Simulation summary

Calculations on Mo3ThCdO12 [P63/m] (at T = 300 K) with DFT-r2SCAN yield a cutoff frequency for 50% of the phonon heat transport in 100 nm grains of 45 cm⁻¹ and a cutoff frequency for 90% of the phonon heat transport in 100 nm grains of 289 cm⁻¹.
Calculations on SnSr4O6 [R-3c] (at T = 300 K) with DFT-r2SCAN yield a cutoff frequency for 50% of the phonon heat transport in 100 nm grains of 74 cm⁻¹ and a cutoff frequency for 90% of the phonon heat transport in 100 nm grains of 237 cm⁻¹.
Calculations on Zr4MgO9 [C2/m] (at T = 300 K) with DFT-r2SCAN yield a cutoff frequency for 50% of the phonon heat transport in 100 nm grains of 104 cm⁻¹ and a cutoff frequency for 90% of the phonon heat transport in 100 nm grains of 227 cm⁻¹.
Calculations on YCN2F [Cmcm] (at T = 300 K) with DFT-r2SCAN yield a cutoff frequency for 50% of the phonon heat transport in 100 nm grains of 111 cm⁻¹ and a cutoff frequency for 90% of the phonon heat transport in 100 nm grains of 267 cm⁻¹.